Simulation summary

formula; space group; case; method; remark; result
Rb₂AcBiS₄; No. 10; under an applied pressure of 6 GPa; PBEsol; -; "wavenumber of the lowest-lying optical phonon at the Brillouin zone centre (negative if imaginary) 44.68 cm⁻¹; ε∞ (isotropic average) 6.120; isotropically averaged refractive index n(λ → ∞) 2.474"
Pd₃AlGa₂O₆; No. 12; -; r2SCAN; -; ΔEf -1.69 eV per atom
MgPt₂Co; No. 12; -; rev-vdW-DF2; -; "density of states N(E) averaged over approximately EF ± 0.4 eV 0.958 states/eV per atom; spin polarisation of the electronic states near the Fermi level -55.12 %; largest on-site spin moment 1.778 Bohr magnetons"
Nb2Ti2CN2; Imm2; -; PBEsol; without LO-TO splitting; maximum zone-center phonon frequency (no LO-TO splitting) 731 cm⁻¹
EuMnCoP₂; No. 119; -; PBEsol; -; cell volume per atom 14.5 Å³ per atom
PdPt3S4; C2/m; -; HSE06; -; wavenumber of the lowest-lying optical phonon at the Brillouin zone centre (negative if imaginary) -195.1 cm⁻¹
TiSiC₂; No. 115; +2% [001] uniaxial strain, lateral dimensions fixed; evGW0@r2SCAN; -; calculated minimum direct band gap 0.933 eV
TiSe₂ (titanium(IV) selenide); No. 186; +0.8% biaxial strain parallel to (0001); r2SCAN+D3(BJ); -; wavenumber of the lowest-lying optical phonon at the Brillouin zone centre (negative if imaginary) 22.27 cm⁻¹
Ga₃PAsSb; No. 8; with the lattice vectors of In₃PAsSb; PBEsol; without LO-TO splitting; maximum zone-center phonon frequency (no LO-TO splitting) 264 cm⁻¹
B₇P₂Bi₃Sb₂; No. 160; -; r2SCAN; -; calculated minimum direct band gap 0.204 eV
K2NiF4-type Ca2SiO4; I4/mmm; +4.5% shear strain between [001] and [100]; r2SCAN; -; "strain energy per atom 7.423 meV/atom; shearing stress 4.984 GPa"
VGe2; I4/mmm; -; LDA; -; "density of states N(E) averaged over approximately EF ± 0.2 eV 0.417 states/eV per atom; Fermi velocity averaged over the Fermi surface 4.894 10⁵ m/s"
Ba₂TaO₄; No. 139; -; HSE06; -; bulk modulus K 116 GPa
PdCu₂Ag; No. 123; -; HSE06; -; calculated band gap Eg 0.00 eV
MgIn2SeS3; P1; +3.6% uniaxial strain along [100]; r2SCAN+D4; -; "wavenumber of the lowest-lying optical phonon at the Brillouin zone centre (negative if imaginary) 77.88 cm⁻¹; ε∞ (isotropic average) 5.107; isotropically averaged refractive index n(λ → ∞) 2.260"
AgHg₂InS₄; No. 121; uniaxial strain ε = +3% along [001]; r2SCANh; -; "calculated minimum direct band gap 0.878 eV; strain energy per atom 1.759 meV/atom; uniaxial stress (tension positive) 0.781 GPa"
MnCoTe; No. 216; +3% [111] uniaxial strain, lateral dimensions fixed; PBEsol; -; magnetization M 1.33 μB/atom
ScZr₂PdCu₂Al₃; No. 38; -; PET-OMAD-S (machine-learned potential); -; wavenumber of the lowest-lying optical phonon at the Brillouin zone centre (negative if imaginary) 120.9 cm⁻¹
CsKLi₂ZrSe₄; No. 3; -; WC; doubtful: it includes the strain energy of another functional's geometry; ΔEf -1.29 eV per atom
rock-salt LaSe; Fm-3m; -; HSEsol; -; density of states N(E) averaged over approximately EF ± 0.4 eV 0.402 states/eV per atom
NbTaAl₆; No. 12; -; HSE06; -; calculated band gap Eg 0.00 eV
beta-wolfram; -; uniaxial strain ε = +1% along [110]; PBEsol; without LO-TO splitting; maximum zone-center phonon frequency (no LO-TO splitting) 254 cm⁻¹
Cd₄Co; No. 87; +2.25% biaxial (001) strain at constant perpendicular cell length; PET-OMat-S (machine-learned potential); -; wavenumber of the lowest-lying optical phonon at the Brillouin zone centre (negative if imaginary) 17.20 cm⁻¹
NaLiTe; P4/nmm; -; PET-OMAD-S (machine-learned potential); -; "modulus of rigidity (Hill average) 14.52 GPa; polycrystalline Young's modulus (Hill) 36.16 GPa; elastic stiffness c11 48.36 GPa; elastic stiffness c12 7.78 GPa; elastic stiffness c13 15.06 GPa; elastic stiffness c33 40.49 GPa"